DFT results

1. Hf3Si in Pm-3m: PET-OMat-S (machine-learned potential) volume per atom 19.4 Å^3/atom
2. Y3InS6 in R3: MS1 E_form -1.82 eV/atom
3. Ba3Ti2O6 in I4/mmm: DFT-LDA calculated bandgap energy 0.00 eV
4. H4MgCdO4 in P1: r2SCAN meta-GGA mean electronic dielectric constant ε∞ 2.885, orientationally averaged refractive index in the long-wavelength limit 1.698
5. Co2AgGa2 in P-3m1: DFT-LDA E_form 0.01 eV/atom
6. RbNa2H3 in Immm: DFT (PBEsol) (remark: doubtful) electron effective mass m* 0.65 m₀
7. CaPdIn5 in P4/mmm: r2SCAN meta-GGA volume per atom 23.8 Å^3/atom
8. TlAu2Sb in R-3m: PET-OMAD-S (machine-learned potential) lowest zone-center optical phonon frequency (negative if imaginary) 60.67 1/cm
9. NbPdGa in P-6m2: PET-OMat-S (machine-learned potential) bulk modulus 164 GPa
10. HfPtSe3Te in P3m1, biaxially strained by +0.75% in the (0001) plane: r²SCAN+D3(BJ) (remark: without LO-TO splitting) maximum zone-center phonon frequency (no LO-TO splitting) 216 1/cm
11. InGa3Te2Se2 in R3m, biaxially strained by -1% in the (0001) plane: r²SCAN+D3(BJ) energy relative to the unstrained structure 1.721 meV atom⁻¹, direction-averaged in-plane stress σip (positive for tension) -0.988 GPa
12. Co2FeAl in Fm-3m, +1.5% uniaxial strain along [111], other dimensions held: EAM (force field) energy relative to the unstrained structure 2.447 meV atom⁻¹, stress along the uniaxial loading direction (positive for tension) 4.158 GPa
13. Zr3In2Ga in P4/mmm: DFT-LDA near-Fermi-level density of states (DOS, window half-width ≈ 0.2 eV) 0.716 states/eV per atom
14. ordered AlP0.5Sb0.5 in Pmn21, fixed Ga2PSb cell: B1WC calculated bandgap energy 1.28 eV
15. Cs2K2BeAs2 in R-3m: HISS electron effective mass m* 0.29 m₀
16. MgTi2Zr in P4mm: WC (remark: doubtful) average vF 2.203 10⁵ m/s
17. Cs2RbMg3H9 in R-3m: PET-OMAD-S+D3(BJ) (machine-learned potential) bulk modulus 28 GPa
18. In4GaP4Sb in Imm2: HSE06 hybrid DFT volume per atom 26.2 Å^3/atom
19. Rb3KCu4O4 in Imm2: r2SCAN meta-GGA E_form -1.06 eV/atom
20. Ga5AlSb5As in P3m1: PBEsol+D3 volume per atom 27.2 Å^3/atom
21. Mg5Au in P4/mmm: MS-B86bl near-Fermi-level density of states (DOS, window half-width ≈ 0.2 eV) 0.369 states/eV per atom
22. Lu2AsBi in R-3m, -1.2% biaxial strain in the (0001) plane: HISS lowest zone-center optical phonon frequency (negative if imaginary) 86.67 1/cm
23. ordered InAs0.2Sb0.8 in R3m: PET-OMAD-S (machine-learned potential) (remark: without LO-TO splitting) maximum zone-center phonon frequency (no LO-TO splitting) 204 1/cm
24. Zr2PtS2Se4 in P3m1: HSE06 hybrid DFT electron effective mass m* 0.59 m₀